Simulation summary

Cs3IrH6 in #225, (110) surface plane, slab thickness = 6.3 Å by HSE → calculated Eg^dir 2.415 eV